* Mn2Sn3O8 (C2/m), P substituting for O (next to 3 Sn), 1 in 16: HSE06 hybrid DFT calculated gap between filled and empty levels 1.624 eV, net spin moment of the cell 19 μB, largest spin moment on one atom 4.349 μB
* SrWGaO5(010) (C2/c), 9.1 Å film: HISS electron affinity 3.3 eV
* NiAu2 (I4/mmm), silver incorporated on the gold sublattice (Ag_{Au}), 1 in 18: r2SCAN meta-GGA density of states within about 0.4 eV of the Fermi level 1.136 states/eV per atom
* Y2NiGe6 (Pm), hafnium incorporated on the yttrium sublattice (Hf_{Y}) (10-fold site), 1 in 8: r2SCAN meta-GGA density of states within about 0.4 eV of the Fermi level 0.242 states/eV per atom
* RhGaSb (F-43m), (110) surface, 8.6 Å film: r2SCAN meta-GGA work function 4.7 eV
* Sc3FeSi3 (C2/m), tantalum incorporated on the scandium sublattice (Ta_{Sc}) (10-fold site), 1 in 18: GGA-PBEsol density of states within about 0.4 eV of the Fermi level 0.637 states/eV per atom
* Ni4PdAlGa2 (P4/mmm): WC density of states within about 0.4 eV of the Fermi level 0.423 states/eV per atom
* TiTaCo2 (P4/mmm), (110) surface, 4.0 Å film: HSE06 hybrid DFT (remark: doubtful: it includes the strain energy of another functional's geometry) surface energy 2.5 J/m2
* Zr2Sn3S5Se5 (P3m1), I substituting for Se (site 5 of 5), 1 in 15: rVV10 substitution energy -0.1 eV
* ScNbO4 (Cmmm): MS-PBEl volume 12 Å³/atom
* Au2Ag6Sb(010) (Immm), 17.4 Å film: PET-MAD-S 1.6 (machine-learned potential) surface energy 1.0 J/m2
* InTeS(010) (Cmcm), 13.8 Å film: mBEEF work function 6.3 eV